DFT results

- amorphous In-Zn-O with In:Zn = 1:5, O atom (neighbours Zn at 1.97 Å (which has 4 O), Zn at 2.01 Å (4 O), Zn at 2.01 Å (4 O), Zn at 2.10 Å (4 O); 2.02 Å from the defect) at an O vacancy (charge +2; the missing O was bonded to 4 Zn; nearest metals Zn at 1.9 Å, Zn at 2.0 Å, Zn at 2.1 Å, Zn at 2.9 Å and Zn at 3.3 Å): LAK ΔSCF on r²SCAN geometries (remark: not checked against measurements; a learned potential made the glass; without the cell's charged background, about 0.2 eV higher per unit of positive charge) core-electron binding energy shift ΔCEBE of O 1s from the O mean in the defect-free film 0.48 eV
- hydroxylated hexagonal La2O3(0001) (10.0 OH/nm²), surface O atom (bonded to 4 La; 3.4 Å below the adsorbate-free surface's top heavy atom) beside reacted ClF3 (split into ClF2 (on La) and F (on La)), adsorbate coverage of 0.83 per nm²: r²SCAN ΔSCF on r²SCAN+rVV10 geometries (remark: its lab check passed, but had no case like this; one of several forms of this termination; the surface is metastable, as it has a lower form; the substrate's O line converged slowly; other products may be lower; a little less sure, as it converged slowly) O 1s core-level shift with respect to the substrate line -0.28 eV, core-hole screening contribution to the O 1s BE shift relative to the substrate signal -0.15 eV
- amorphous indium gallium zinc oxide with an atomic ratio of In:Ga:Zn = 3:2:1, O atom (neighbours Ga at 1.90 Å (which has 5 O), Zn at 1.99 Å (5 O), In at 2.10 Å (6 O); 2.47 Å from the defect) at an O vacancy (charge 0; the missing O was bonded to 1 In and 2 Ga; nearest metals Ga at 1.5 Å, Ga at 1.7 Å, In at 2.7 Å, Ga at 3.3 Å and Zn at 3.6 Å): r²SCAN ΔSCF (remark: not checked against measurements; a learned potential made the glass) core-electron binding energy shift ΔCEBE of O 1s from the O mean in the defect-free film -0.20 eV
- a-HfO2/a-In2O3 stack, O atom (bonded to 1 H at 0.97 Å and 3 In at 2.11 to 2.35 Å; bonded to the added H; 2.3 Å into the amorphous In2O3 from the interface) at an O vacancy with added NH (charge +5; spin moment 1 μB; 1.3 Å into the amorphous In2O3 from the interface) in a stack: PBEsol ΔSCF on HSE06 geometries (remark: atoms' shifts narrowly missed their lab check; one small model of the interface; the mean of any spin-split line; includes a wider rearrangement of the stack; atoms move off their sites; the passivant doesn't stay bonded at the defect) defect-induced shift in the O 1s binding energy of the same atom 2.19 eV